Computed values

Compound & Space group & Case & Functional & Remark & net magnetization [μB/atom] \\
\hline
Ag$_{2}$CuFeO$_{4}$ & P2/m & +6.75% shear strain between [010] and [001] & DFT-PBEsol & - & 0.14 \\
NiO$_{6}$Sb$_{2}$Sr & R3 & - & DFT (r2SCAN) & - & 0.20 \\
Rh$_{2}$Si$_{2}$U & I4/mmm & +1.2% biaxial strain in the (110) plane & DFT (r2SCAN) & - & 0.00 \\
Li$_{3}$O$_{4}$U & Pmmm & - & PBEsol+U & - & 0.12 \\
Cr$_{3}$S$_{8}$Ta & R$\bar{3}$m & spins up-up-down & DFT-PBEsol & - & 0.17 \\
UPd2Si2 & I4/mmm & +3.6% biaxial strain in the (001) plane & MS1 & - & 0.00 \\
Cr2TiW2N5 & P3m1 & +2% biaxial strain in the (0001) plane, other dimensions held & hybrid DFT (HSE06) & doubtful: a reported test of magnetic order or of stability may not show what is said of it & 0.35 \\
C10H24N2NiO6 & C2 & at 4 GPa & TASK & - & 0.05 \\